First-principles data

According to RPBE ΔSCF on r2SCAN+rVV10 geometries, a surface Cu atom (bonded to 8 Cu, and to C of the adsorbate; 0.1 Å above the adsorbate-free surface's top heavy atom; one of 2 alike) beside intact adsorbed aniline on uncovered (100) face of copper (surface coverage 0.99 nm⁻²) (remark: its lab check passed, but had no case like this) has a Cu 2p3/2 BE (vs. EF, one-point calibration to experiment) of 932.63 eV and a ΔEB(Cu 2p3/2) relative to the substrate line of -0.18 eV. At the harmonic transition-state theory on RPBE//rev-vdW-DF2 level, the reaction AlCl3* → AlCl2* + Cl* on Al-terminated γ-TiAl(110) precovered with 17.5 Al per nm² (in-plane cell area 1.37 nm²) (remark: may be too fast, as any rise to the separated fragments isn't counted) shows a log₁₀ of the forward rate constant kf (s⁻¹) at 200 °C of 10.3, a log₁₀ of the forward rate constant kf (s⁻¹) at 300 °C of 10.7, a log₁₀ of the forward rate constant kf (s⁻¹) at 400 °C of 11.0 and a log10 γ at 300 °C, γ = reaction probability per gas-surface collision of -0.1. At the r2SCAN+rVV10 level, the etch step (*O)SiF3 + HF(g) + NH3(g) → *OH + NH3(g) + SiF4(g) (HF breaking the last Si-O back bond, with NH3 as the proton's relay; once the site has reacted with 1 HF) on amorphous SiO2 surface with an OH density of 4.1 nm⁻² (initial first coordination shell of one Si: F at 1.56, 1.57, 1.57 Å and O at 1.59 Å, in-plane cell area 1.45 nm²) (remark: this method missed its lab check on barriers; a barrierless path may exist; a better way to the gas may need less; a higher saddle may lie on the way; one patch of a glass that a learned potential made; one site of one small amorphous model; the saddle covers only a later part of the step; the surface is metastable, as it has a lower form) shows a highest overall barrier between any state and a later state, with the desorption step counted of 1.72 eV. According to rev-vdW-DF2, the band of the Si-H stretch of SiH3 bonded to O (the 3rd highest in wavenumber of 3 such; one mode per cell) at the reacting site after the step O-H* + SiH3(NiPr2) → O-SiH3* + HNiPr2 on a-InGaZnO4 (6.9 OH/nm²) (in-plane cell area of 1.2 nm²) (remark: not checked against measurements; one small patch, and a learned potential made the glass; the product may have lower forms) has an IR band intensity per simulation cell (electric field along the surface normal) of 1.2 km/mol. At the ωB97M-V//r2SCAN+rVV10 level, the reaction Ti(HCOO)* + F* + HCOOH(g) → Ti(HCOO)2* + HF(g) at a top Ti atom (originally bonded to 4 O and 2 F) on fluorinated anatase TiO2(101), with 10.3 F per nm² (1.16 nm² cell) (remark: not checked against measurements) shows a reaction energy of the ligand's uptake of 0.35 eV. According to HSE06 (relaxed in HSE06), H interstitial in amorphous In-W-Zn-O (In:W:Zn = 3:1:2) (17 electron-trapping sites sampled, Fermi level at the CBM) (remark: a learned potential made the glass; not checked against measurements; single trapped electrons weren't searched, and may be lower in hybrids) has a fraction of sites with thermodynamically stable charge state +1 of 53 % and a fraction of sites with thermodynamically stable charge state -1 of 47 %. At the RPBE//r2SCAN+rVV10 level, the ligand transfer F* + SiH4 → H* + SiH3F, which hands H to a top Hf atom (originally bonded to 5 F and 3 O) on F-terminated m-HfO2(-111) (18.3 F nm⁻²) (surface area of 1.31 nm² per cell) (remark: r2SCAN+rVV10 missed its lab check on barriers; the starting site has a lower form; the surface is metastable, as it has a lower form) shows a barrier height measured from the adsorbed state of 1.11 eV, an ETS − E_separated reactants of 1.46 eV and a barrier for the reverse step, starting from the adsorbed products of 0.04 eV. According to r2SCAN+rVV10, SiHMe3 adsorbed on bare θ-TaN(0001), ending in Ta (adsorbed as the whole molecule, 1.12 per square nanometre) (remark: the surface is metastable, as it has a lower form; at best metastable, as a reacted form is lower in r2SCAN+rVV10) has a deformation energy of the substrate of 0.09 eV, a deformation energy of the adsorbate of 0.48 eV, an adsorbate-surface interaction energy relative to the deformed fragments of -1.58 eV and a nonlocal dispersion contribution to the adsorption energy of -0.52 eV. According to r2SCAN, the Ti-F pair (Ti on Mo's site and F off-centre on a vacant Mo site) in Mo (Im-3m) (108-site supercell, 3.79 Å apart, on lattice sites 4.46 Å apart, sharing 2 host neighbours, F beside 5 Mo) has a nearest F–Mo separation of 2.20 Å and an off-centre shift of fluorine relative to its lattice site of 1.03 Å. At the r2SCAN level, an O atom (bonded to 1 Ga and 3 Zn; 3.63 Å from the defect) at interstitial H (charge -1; as a hydroxyl; nearest metals Zn at 2.5 Å, Zn at 2.6 Å, Ga at 2.7 Å, Zn at 2.7 Å and Ga at 2.7 Å) in amorphous ternary oxide containing gallium and zinc in a mole ratio of 1 to 2 (remark: not checked against measurements; a learned potential made the glass; metals trap two of the electrons, and in HSE06 such forms are almost never as stable as charge +1; includes a lasting rearrangement of the glass; without the cell's charged background, about 0.2 eV higher per unit of positive charge; with the core hole its sign may differ) shows an initial-state O 1s core-level binding energy shift relative to the O average in the defect-free film of 0.49 eV and an O 1s binding energy shift in the initial-state approximation, relative to the same atom without the defect of 0.06 eV. At the optB88-vdW//rev-vdW-DF2 level, CoH(PF3)4* ⟶ CoH(PF3)3* + PF3* on Co/Si-terminated CoSi(100) with an I areal density of 3.8 atoms per nm² (in-plane cell area 1.56 nm²) (remark: the same calculation in rev-vdW-DF2 missed its lab check on clean surfaces' barriers; the search may have missed a lower arrangement of the layer; the clean surface's value is doubtful) shows a difference in gas-referenced transition-state energy between the covered and clean surfaces (covered − clean) of 0.75 eV. According to HSE06-D3(BJ)//r2SCAN+rVV10, the reaction Si-H* + Si2Cl6 → Si-Si(SiCl3)Cl2* + HCl (ligand exchange on a hydrogen-ended surface; SiCl3 = trichlorosilyl) on Si(110) with all top-layer Si atoms singly H-terminated (in-plane supercell area of 1.25 nm²) (remark: not checked against measurements) has a reactant adsorption energy (negative if bound) of -0.55 eV, a ΔE from infinitely separated reactants to infinitely separated products of 0.44 eV, an energy of reaction ΔEr at the most favourable site studied (reactants and products both separated) of 0.35 eV, a relative energy of the adsorbed product state before desorption (separated reactants = 0) of 0.20 eV and a ΔE for desorption of the volatile product of 0.23 eV. At the DLPNO-CCSD(T)/CBS//B3LYP-D4 plus ωB97M-V/SMD solvation level, the breaking of the Si-O bond in a cluster model of SiO2, Si(OSiH3)(OH)2-OSiH3, on reaction with OH⁻ in the aqueous phase (no further explicit waters, etchant at 1 mol/L, associative path) (remark: this method missed its lab check; the change with temperature is unreliable; with so few waters the barrier may be far off) shows a log10 of the Eyring rate constant per bond (s⁻¹) at 80 °C and 1 M etchant of 3.7. According to HSE06+D3(BJ)//r2SCAN+rVV10, a single Cu adatom on monolayer h-BN under 1.5% of biaxial tension (remark: the same calculation in r2SCAN+rVV10 missed its lab check on metal adatoms) has an adatom adsorption energy, E_ads = E(slab+atom) − E(slab) − E(atom) of -0.259 eV. According to PBEsol ΔSCF on r2SCAN geometries, the (N_O + P_Si) complex in ZrSiO4 (zirconium silicate) (I41/amd) (charge 0, atom: N with 1 P at 1.56 Å and 2 Zr at 2.12 to 2.23 Å, part of the defect) (remark: such values missed their lab check) has a N 1s BE shift referenced to the nitrogen-on-oxygen defect with charge -1 of 1.12 eV. At the r2SCAN+rVV10 level, a 6-atom Re cluster on monolayer 1T-HfS2 (lowest heaped or upright form) (remark: the program warned about an electronic state) shows a shortest Re-Re distance in the cluster of 2.43 Å, a d_min to surface S of 2.38 Å, a cluster charge by Bader (QTAIM) partitioning of 1.58 e, a cluster-projected net spin moment, Hirshfeld scheme of 1.5 Bohr magnetons and an E_adh, frozen free-cluster reference (positive = bound) of 6.70 eV. At the HSE06 level, interstitial O near the interface of HfO2 on Ge(001) (5.9 Å into the amorphous HfO2 from interface 1, the upper (001) face of Ge against HfO2, bonded to 3 Hf + 1 O at charge 0, bonded to 3 Hf at charge -2) (remark: one site in one model; one charge is only metastable; includes a wider rearrangement of the stack; the defect moves or rebonds away from this site; its depth differs with its charge; this method missed its lab check; includes rebonding) shows a ΔQ (0/-2) of 27.5 amu^½ Å. At the transition-state theory on r2SCAN+rVV10 level, one NH3 molecule in amorphous phase of As2Se3 (at the migration bottleneck of one glass model, centred 2.27 Å from the nearest atom before gas insertion, tightest contact 2.64 Å from guest H to host Se) (remark: not checked against measurements; a learned potential made the glass; a lower path may be missing; uncertain by an order of magnitude or more; a real film may be far more permeable) shows a log10(P in mol/m/s/Pa) for the given cell, dilute-gas regime, 200 °C of -19.6 and a log10(P in mol/m/s/Pa) for the given cell, dilute-gas regime, 400 °C of -18.1. At the HSE06+D3(BJ) level, the nitrogen vacancy (V_N) close to the interface of single-layer WSe2 with h-BN (1.9 Å into the h-BN from interface 1, at a site bonded to 3 B) (remark: one site in one model; this method missed its lab check) shows an isotropic B-11 hyperfine coupling constant of the atom with the largest spin density, charge state 0 of 261.9 MHz. At the binary-encounter-Bethe (BEB) theory on G0W0 levels//ωB97X-D3(BJ) level, gaseous Pt(CO)3(CNMe) (name: tricarbonyl(methyl isocyanide)platinum) (remark: not checked against measurements) shows a total ionization cross section at an incident electron energy of 10 eV of 0.780 Å², a total ionization cross section at an incident electron energy of 12 eV of 1.91 Å², a total ionization cross section at an incident electron energy of 15 eV of 3.68 Å², a total ionization cross section at an incident electron energy of 20 eV of 8.04 Å², a total ionization cross section at an incident electron energy of 30 eV of 15.0 Å² and a total ionization cross section at an incident electron energy of 50 eV of 21.1 Å². According to RPBE, a near-interface Ga dangling bond with three N back-bonds at SiO2 on both polar faces of Al0.25Ga0.75N (0.6 Å into the Al0.25Ga0.75N from interface 1, the metal face, (0001), of Al0.25Ga0.75N against SiO2, total charge 0, reaction: among the atoms of Ga-H + HCl, a step that breaks Ga-O, Ga-H and Cl-H and forms Al-Cl and H-H) (remark: one path at one site in one model; an end point may not be fully relaxed; may include a change elsewhere in the stack; the path dips below its end; not checked against measurements) has a reaction energy, ΔE of -1.16 eV. At the HSE06 on r2SCAN+rVV10 geometries level, wurtzite AlN co-doped with Mg (16.7% of cation sites) and Zr (16.7% of cation sites) ((0001)-oriented film at 0% biaxial strain, single Al32Mg8Zr8N48 special quasirandom structure, lowest unconstrained polarization-switching path found for 48 formula units) (remark: not checked against measurements) shows a ferroelectric switching energy barrier of 58.5 meV per formula unit. At the PBEsol level, the band of the C-H stretch of CH3 bonded to N (the highest in wavenumber of 3 such; 3 modes per cell) at the reacting site after the step O-H* + Hf(NMe2)4 → O-Hf(NMe2)3* + HNMe2 on hydroxylated MgO(111) at a bridging-OH coverage of 13.1 per nm² (in-plane cell area of 0.9 nm²) (remark: such values missed their lab check in r2SCAN+rVV10; the product may have lower forms) shows an intensity-weighted ⟨ν̃_harm⟩ of 2993 1/cm. At the r2SCAN on r2SCAN+rVV10 geometries level, an As atom (bonded to 3 H, and to Pt of the surface) of intact adsorbed AsH3 on uncovered (111) face of platinum (surface coverage 0.94 nm⁻²) (remark: at best metastable, as a reacted form is lower) shows a ground-state QTAIM charge of As of 1.02 e, a q_Bader(As) with the core hole (hole charge included) of 0.59 e and a core-hole-induced increase in the adsorbate's Bader electron count (overestimates CT) of 0.79.